DFT-r2SCAN gives zirconium monoboride (ZrB) [#62] a ΔE_f of -0.74 eV per atom.
r2SCAN+rVV10 predicts that copper(I) borate (Cu₃BO₃) [#12] has a ΔE_f of -1.12 eV per atom.